Computed values

1. amorphous In-Ga-Zn-O (In:Ga:Zn = 1:2:1), Ga atom (bonded to 5 O; 2.98 Å from the defect) at interstitial H (charge -1; as a hydroxyl; nearest metals Zn at 2.3 Å, Ga at 2.4 Å, Zn at 2.9 Å, In at 2.9 Å and Ga at 3.0 Å): HSE06 on r2SCAN geometries (remark: such values missed their lab check; a learned potential made the glass; metals trap two of the electrons, and in HSE06 such forms are almost never as stable as charge +1; includes a lasting rearrangement of the glass) nuclear quadrupole coupling constant C_Q of ⁷¹Ga -12.1 MHz
2. gas-phase reaction Ge(OtBu)4 + H2S → Ge(OtBu)3(SH) + tBuOH: ωB97M-V//PBE0-D3(BJ) (remark: not checked against measurements) ΔH_rxn at 298 K 8.9 kJ mol⁻¹, ΔG_rxn at 298 K and 1 bar -7 kJ mol⁻¹, ΔG_rxn at 500 K and 1 bar -20 kJ mol⁻¹, ΔG_rxn at 700 K and 1 bar -33 kJ mol⁻¹
3. wurtzite GaN in P63mc, Sb on N's site, charge +2, spin 1, about C1 symmetry: HSE06 hybrid DFT (remark: the ground state is unsure) total gallium spin population 0.31 electrons, total nitrogen spin population 0.87 electrons, total antimony spin population 0.83 electrons
4. free-standing (101) slab of polar orthorhombic (Pca21) HfO₂ with 8 cation layers, polar direction c, strained +3% along both in-plane directions, no surface passivation: r2SCAN+rVV10 (remark: not checked against measurements; it may have no barrier to the lower form; only metastable) polar displacement at the film centre normalised to bulk, projected on the bulk polarisation direction 51 %, modulus of the in-plane polar displacement u_IP (cations relative to anions, slab centre) 0.124 Å, polar shift of the cation sublattice against the anion sublattice at the slab center, toward the positive face 0.064 Å